crystal & system & theory & remark & mean phonon-defect scattering rate (2 THz) [ns⁻¹] & mean phonon-defect scattering rate (3 THz) [ns⁻¹] & mean phonon-defect scattering rate (4 THz) [ns⁻¹] & mean phonon-defect scattering rate (6 THz) [ns⁻¹] & mean phonon-defect scattering rate (8 THz) [ns⁻¹] & mean phonon-defect scattering rate (12 THz) [ns⁻¹] \\
\hline
beta-silicon carbide & substitutional Ta impurity at the C site (Ta$_\text{C}$), q = +3, Ta relaxed off-site to a vacancy–interstitial-like geometry, no electron–phonon scattering, defect density 1e20 cm⁻³ & r2SCAN + T-matrix and Boltzmann transport & this method missed its lab check on dopants that give free carriers; the defect's scattering is probably a little low & 5.1 & 120 & 630 & 330 & 230 & 220 \\